DFT results

## Cd6 S2 Se1 Te3 (No. 8), (001) biaxial strain, ε = +2%
GW (G0W0 from r2SCAN) results
calculated lowest direct band-gap energy E_dir: 1.233 eV

## Pb5 Sn2 Te7 (No. 71), Immm ordering, 48% unlike pairs
hybrid DFT (HSE06) results
calculated lowest direct band-gap energy E_dir: 0.801 eV